{"formula": "TiSi/GaN(0001) stack", "xc": "r2SCAN with HSE06 band edges", "remark": "this method failed its lab check", "electron barrier [eV]": 0.45, "hole barrier [eV]": 2.70}
{"formula": "amorphous Al2O3 covered by crystalline V3MoN4, with 2 interfacial O atoms per nm²", "xc": "r2SCAN", "remark": "a learned potential made the glass; this method failed its lab check", "effective work function [eV]": 4.668}
{"formula": "interstitial Cl at the InAs/GaSb(001) interface", "case": "impurity sheet density 1.33×10¹⁴ cm⁻²", "xc": "HSE06", "energy relative to the main interface site (as an interstitial, in the interface) [eV]": 0.00}
{"formula": "film of KDyS2(0001) on Ba2NF(0001)", "xc": "r2SCAN+rVV10", "work of separation [J/m²]": 0.38, "shortest distance across [Å]": 2.73, "interface dipole [eV]": -0.35}
{"formula": "film of Pt3Te4(0001) on Sr2Sn(101)", "xc": "r2SCAN+rVV10", "remark": "this method failed a lab check: work of separation", "work of separation [J/m²]": 1.28}
{"formula": "amorphous ZrO2 covered by Fe3Mo", "xc": "r2SCAN", "remark": "a learned potential made the glass; this method failed a lab check: effective work function on HfO₂", "effective work function [eV]": 4.221}
{"formula": "LaCuO2(01-12) on top of BiOBr(001)", "xc": "r2SCAN+rVV10 with HSE06 band edges", "valence offset (film less substrate) [eV]": 2.14}
{"formula": "ZrNCl/PbI2 vdW heterojunction", "xc": "r2SCAN+rVV10 with HSE06 band edges", "remark": "this method failed a lab check: barrier for holes", "hole barrier from the lower sheet into the upper [eV]": 0.630}
{"formula": "Au(111) on SiC(110) (zinc blende structure)", "xc": "r2SCAN+rVV10", "spacing [Å]": 2.12}
{"formula": "film of Ag2O3(010) on XeIF7(001)", "xc": "r2SCAN+rVV10", "work of separation [J/m²]": 0.16, "shortest distance across [Å]": 2.41, "interface dipole [eV]": 0.34}
{"formula": "ZrO2-ended BaZrO3(001)/Na(110) interface", "xc": "r2SCAN+rVV10", "spacing [Å]": 2.03}
{"formula": "Ge(110) on top of AlInAs2(112) [zincblende (110)], fit 2", "xc": "r2SCAN+rVV10 with HSE06 band edges", "remark": "not checked against measurements", "valence offset (film less substrate) [eV]": 0.73, "conduction offset (film less substrate) [eV]": 0.00}